First-principles data

- orthorhombic BaSrZrTiO6 (Pmmm): r²SCAN (remark: doubtful: the cell and its end members may not have kept one structure) energy relative to the composition-weighted average of Ba2ZrTiO6 and Sr2ZrTiO6 in their P4/mmm forms 2.508 meV per atom